Simulation summary

[LAK ΔSCF on r2SCAN geometries] amorphous In-Zn oxide (In:Zn = 1:5), O atom (neighbours Zn at 1.94 Å (which has 4 O), Zn at 2.00 Å (4 O), Zn at 2.09 Å (5 O), In at 2.17 Å (5 O)), defect-free, quenched sample 2 (remark: not checked against measurements; a learned potential made the glass): O 1s core-level shift (CLS) from the mean O binding energy in the pristine film = 0.16 eV
[r2SCAN ΔSCF on r2SCAN+rVV10 geometries] clean TiN(100) surface, O atom (bonded to 2 O) of intact adsorbed O3, coverage 0.86 per nm² (remark: not checked against measurements; at best metastable, as a reacted form is lower): core-level O 1s binding-energy shift (relative to O bonded to 2 O in gaseous O3, after adding the adsorbate-free surface's work function) = -11.70 eV, initial-state part of the O 1s shift (relative to O bonded to 2 O in gaseous O3, after adding the adsorbate-free surface's work function) = -6.60 eV, final-state (screening) part of the O 1s shift (relative to O bonded to 2 O in gaseous O3, after adding the adsorbate-free surface's work function) = -5.10 eV